First-principles data

Calculations on a vacancy on O's site in wurtzite BeO (P63mc) (charge +2, no free-carrier scattering, averaged over directions) with HSE06 (partly with r²SCAN force constants) + T-matrix and Boltzmann transport (remark: the same calculation in r2SCAN missed its lab check on dopants that give free carriers; the defect's scattering is probably a little low; a lower structure may have been missed; this charge state may not be the stable one) yield a lattice contribution to the thermal conductivity at room temperature with 1 × 10¹⁷ defects per cm³ of 382 W m⁻¹ K⁻¹, a lattice thermal conductivity κL (300 K, 1e18 defects/cm³) of 376 W m⁻¹ K⁻¹, a 300 K lattice thermal conductivity at a defect density of 1E19 cm-3 of 326 W m⁻¹ K⁻¹, a lattice heat conductivity for 1 × 10²⁰ defects per cubic centimetre at room temperature of 169 W m⁻¹ K⁻¹ and a κph (T = 300 K, n_def = 1 × 10²¹ cm⁻³) of 54.4 W m⁻¹ K⁻¹.
Calculations on Cl on O's site next to interstitial H in α-Al2O3 (R-3c) (charge +2, atom: Al with 5 O at 1.81 to 2.02 Å and 1 Cl at 2.13 Å, 2.1 Å from the defect) with r²SCAN ΔSCF (remark: such values missed their lab check, which had only other elements) yield an Al 2p core-level shift (CLS) referenced to the ideal bulk crystal of 0.65 eV, an Al 2p initial-state CLS vs. defect-free bulk of 0.74 eV and a screening contribution to the Al 2p binding-energy shift with respect to the pristine crystal of -0.09 eV.
Calculations on Pt on a lattice site complexed with H at an interstitial site in Si-I (q = +1, point group Cs) with RPBE at r²SCAN's lattice (remark: the structure may be metastable in r2SCAN; may depend on the cell's size and k-points) yield a H–Pt bond length at the defect of 1.691 Å.
Calculations on gaseous GaMeCl2 (name: dichloro(methyl)gallium) with binary-encounter-Bethe (BEB) theory on Hartree-Fock orbitals with an ωB97M-V threshold (remark: not checked against measurements) yield a total electron ionization cross section at 12 eV of 0.0904 Å², a total electron ionization cross section at 15 eV of 1.27 Å², a total electron ionization cross section at 20 eV of 4.09 Å², a total electron ionization cross section at 30 eV of 7.86 Å², a total electron ionization cross section at 50 eV of 11.0 Å² and a total electron ionization cross section at 70 eV of 11.6 Å².